Calculations on HfAlIr$_{2}$ [Fm-3m] with HSE03 yield a calculated band gap of 0.00 eV.
Calculations on LaCdIn2Al4 [P4/mmm] (+3% uniaxial strain along [110], other dimensions held) with HSE06 yield a calculated band gap of 0.00 eV.
With LDA, we obtain for Cs$_{2}$NbI$_{6}$ [Fm-3m] (remark: doubtful: a missing or small moment may come from starting with too little spin, or none) a calculated band gap of 0.00 eV.
Calculations on Cu$_{2}$MnSbS$_{4}$ [Fmm2] (spins up-up-down) with HSE06 yield a calculated band gap of 0.00 eV.